DFT results

reaction CH₃OH* → CH₃O* + H* on Ru(101̄5) precovered with 1.2 DMPD per nm², 1.69 nm² cell, dmpd: 2,4-dimethylpentadienyl / RPBE//rev-vdW-DF2 / activation barrier from the adsorbed reactant: 0.62 eV / reverse activation barrier from the separately adsorbed products: 1.30 eV
the reaction H2* → 2 H* on Mo(321) precovered with 1.8 C6H6 per nm², 1.67 nm² cell / RPBE//rev-vdW-DF2 (remark: it may split as it lands) / activation barrier from the adsorbed reactant: 0.03 eV
reaction Al(CH3CH(CH2)CH3)3* → Al(CH3CH(CH2)CH3)2* + CH3CH(CH2)CH3* on Al-terminated RuAl(100) precovered with 1.9 Me-amd per nm², 1.61 nm² cell, Me-amd: N,N'-dimethylacetamidinate / RPBE//rev-vdW-DF2 (remark: the barrier may be far too high, as the path may not begin at the reactant's lowest pose; the saddle has no imaginary mode on a rigid slab; the reactant is unbound in this method, so this means little) / activation barrier from the adsorbed reactant: 0.04 eV
reaction Rh(CH2CHCHCH2)(Cp)* → Rh(Cp)* + CH2CHCHCH2* on Rh(211) precovered with 7.3 CO per nm², 1.78 nm² cell / RPBE//rev-vdW-DF2 (remark: the saddle has no imaginary mode on a rigid slab; a lower path may have been missed) / activation barrier from the adsorbed reactant: 0.24 eV / energy of the transition state relative to the gas-phase reactant: 0.26 eV
SiH₂F* → SiHF* + H* on Co/Si-terminated CoSi₂(110) / r2SCAN+rVV10//rev-vdW-DF2 (remark: the same calculation in rev-vdW-DF2 missed its lab check) / activation barrier from the adsorbed reactant: 0.16 eV
reaction Al(N(CH3)2)3* → Al(N(CH3)2)2* + N(CH3)2* on Al/Ni-terminated NiAl(110) precovered with 1.2 iPr-dad per nm², 1.64 nm² cell, iPr-dad: 1,4-diisopropyl-1,4-diazabutadiene / optB88-vdW//rev-vdW-DF2 (remark: the same calculation in rev-vdW-DF2 missed its lab check on clean surfaces' barriers) / activation barrier from the adsorbed reactant: 0.96 eV / energy of the transition state less that on the clean surface, both relative to the gas: 0.66 eV
reaction Ni(EtCp)2* → Ni(cyclo[C(CHCH3)CHCHCHCH])(EtCp)* + H* on Ni/Si-terminated NiSi(111) precovered with 7.8 Ni per nm², 1.54 nm² cell / optB88-vdW//rev-vdW-DF2 (remark: the same calculation in rev-vdW-DF2 missed its lab check on clean surfaces' barriers; an adsorbate's ring lies on the surface, and has nearly left its metal) / activation barrier from the adsorbed reactant: 0.76 eV
the reaction SiH3N(CH3)2* → SiH2N(CH3)2* + H* on Si-terminated tetragonal MoSi2(112) precovered with 16.9 Si per nm², 1.24 nm² cell / RPBE//rev-vdW-DF2 (remark: the surface itself rearranges; the layer has a lower arrangement that the search missed; the layer rearranges into a lower form than its reference) / activation barrier from the adsorbed reactant: 1.17 eV
Cu(111): cyclo[CH₂CH₂CH₂CH₂CH]* → cyclo[CH₂CH₂CH₂CHCH]* + H* / RPBE//rev-vdW-DF2 / activation barrier from the adsorbed reactant: 0.68 eV
reaction H2* → 2 H* on Ni-terminated δ-Ni2Si(100) (axes b < a < c) precovered with 11.5 H per nm², 1.05 nm² cell / RPBE//rev-vdW-DF2 / activation barrier from the adsorbed reactant: 0.64 eV / reverse activation barrier from the separately adsorbed products: 0.13 eV / energy of the transition state relative to the gas-phase reactant: 0.60 eV / energy of the transition state less that on the clean surface, both relative to the gas: 0.50 eV
the reaction Ir(C2H4)2(acac)* → Ir(CH3C(O)CC(CH3)O)(C2H4)2* + H* on Ir(111) precovered with 7.4 O per nm², 1.61 nm² cell, acac: acetylacetonate / RPBE//rev-vdW-DF2 (remark: the reactant is unbound in this method, so this means little) / activation barrier from the adsorbed reactant: 1.40 eV
the reaction AlHI2* → AlHI* + I* on Al-terminated D023-ZrAl3(110) / optB88-vdW//rev-vdW-DF2 (remark: the same calculation in rev-vdW-DF2 missed its lab check) / activation barrier from the adsorbed reactant: 0.15 eV / energy of the transition state relative to the gas-phase reactant: -2.36 eV